Computed values

Q: What does SG4 give for CaPb2Te3 (space group C2/m, No. 12) (remark: doubtful: it includes the strain energy of another functional's geometry)?
A: The formation energy is -0.7 eV/atom.

Q: What does optB86b-vdW give for V2CoGa (space group Immm, No. 71) (remark: doubtful: it includes the strain energy of another functional's geometry)?
A: The formation energy is -0.3 eV/atom.

Task: estimate the r2SCAN result for Mn7Ru (space group Im-3m, No. 229) (remark: doubtful).
Answer: formation energy 0.2 eV/atom

Task: estimate the PBEsol result for Pb2TiSnO6 (space group Fm-3m, No. 225).
Answer: formation energy -1.9 eV/atom

Q: What does r2SCAN give for Cr5PtPdNi3 (space group Amm2) (remark: doubtful)?
A: The formation energy is -0.1 eV/atom.

Q: What does PBEsol give for Sc2In2GaN5 (space group R-3m, No. 166)?
A: The formation energy is -0.7 eV/atom.

Task: estimate the PBEsol+D3(BJ) result for InHgO (space group Cmme, No. 67) (remark: doubtful: it includes the strain energy of another functional's geometry).
Answer: formation energy -0.2 eV/atom

Q: What does HSE06+D3(BJ) give for C4Te6 (space group P21/c, No. 14) (remark: doubtful: it includes the strain energy of another functional's geometry)?
A: The formation energy is 0.9 eV/atom.

Q: What does r2SCAN+SOC give for CaLa5S8 (space group I-4)?
A: The formation energy is -2.5 eV/atom.

Task: estimate the r2SCAN result for SrCaIr2In8 (space group Pmm2, No. 25).
Answer: formation energy -0.5 eV/atom

Task: estimate the r2SCAN result for Cu7Ag2 (space group P-31m, No. 162).
Answer: formation energy 0.1 eV/atom

Task: estimate the WC result for PbGa2Se2Te2 (space group Cccm).
Answer: formation energy -0.4 eV/atom

Q: What does PBEsol give for ZrCoAs (space group P4/nmm, No. 129)?
A: The formation energy is -0.3 eV/atom.

Q: What does RPA@r2SCAN give for ScPtNS (space group P4/mmm, No. 123)?
A: The formation energy is -0.7 eV/atom.

Q: What does vdW-DF2 give for VAu6Ni (space group P4/mmm, No. 123)?
A: The formation energy is 0.1 eV/atom.

Task: estimate the BLYP result for Sc4PSeS2 (space group Imma, No. 74) (Imma ordered phase, 62% dissimilar pairs) (remark: doubtful: it includes the strain energy of another functional's geometry).
Answer: formation energy -1.8 eV/atom

Task: estimate the HSE06 result for BaTiPb2O6 (space group F-43m, No. 216).
Answer: formation energy -2.0 eV/atom

Q: What does rev-vdW-DF2 give for Ba2MgZnN (space group P4/mmm, No. 123)?
A: The formation energy is -0.4 eV/atom.

Q: What does r2SCAN give for ZnInGaO4 (IGZO) (space group Imma, No. 74)?
A: The formation energy is -1.9 eV/atom.

Task: estimate the HSE06+D3(BJ) result for Tl2Al2Se3Te (space group Pm) (remark: doubtful: it includes the strain energy of another functional's geometry).
Answer: formation energy -0.5 eV/atom

Q: What does PBEsol give for Cs2RbTaS2Se2 (space group P2, No. 3)?
A: The formation energy is -1.2 eV/atom.

Task: estimate the r2SCAN result for PbTiO3 (lead(II) titanate) (space group R-3c, No. 167).
Answer: formation energy -2.6 eV/atom
As measured, PbTiO3 (distorted CaTiO3 type, P4mm) has a formation enthalpy of -286.5 kcal/mol, or -2.485 eV/atom (298 K).

Task: estimate the SevenNet-l3i5 (machine-learned potential) result for SrAuO2 (space group P4/mmm, No. 123).
Answer: formation energy -1.4 eV/atom

Task: estimate the mBEEF result for ScRh2CoB (space group P4/mmm) (remark: doubtful: it includes the strain energy of another functional's geometry).
Answer: formation energy -0.7 eV/atom